FePI in Pmn21 was studied in MACE-MPA-0 (machine-learned potential) (remark: doubtful: it relaxed to a cell whose proportions differ from the given one's by over 8%), where its bulk elastic modulus equals 46 GPa.

Within PET-OMat-S (machine-learned potential), cubic Ta3Cu in Pm-3m, #221 is found to have a bulk elastic modulus of 179 GPa.